First-principles data

the (100) tetragonal La2 O2 Pd1 surface (I4/mmm, no. 139) (t_film = 3.9 Å) was studied in HSE06, where its electron affinity equals 2.05 eV.